First-principles data

Crystal, System, Theory, Remark, Average antimony–host bond length (antimony in the second atomic layer) [Å], Mean Sb–host bond length with Sb two atomic layers below the topmost layer [Å]
clean GaN(11-20), "neutral Sb atom on N's site, 1.14 nm² cell", r2SCAN+rVV10, includes a rearrangement of the surface, 2.71, 2.56